{"formula": "Ba2Pd6As3", "sg": "P-62m", "xc": "r2SCAN", "ε2^inter(3 eV)": 10, "ε2^inter(5 eV)": 4.8}
{"formula": "Bi5Ca", "sg": "Cmmm", "xc": "r2SCAN+rVV10", "ε2^inter(3 eV)": 11, "ε2^inter(5 eV)": 4.0}
{"formula": "Al4TaZr", "sg": "F-43m", "xc": "r2SCAN", "ε2^inter(3 eV)": 18, "ε2^inter(5 eV)": 13}
{"formula": "NbV5Ir2", "sg": "P-4m2", "xc": "r2SCAN", "ε2^inter(0.5 eV)": 74, "ε2^inter(0.75 eV)": 88, "ε2^inter(1 eV)": 58, "ε2^inter(1.25 eV)": 47, "ε2^inter(1.5 eV)": 47, "ε2^inter(2 eV)": 40}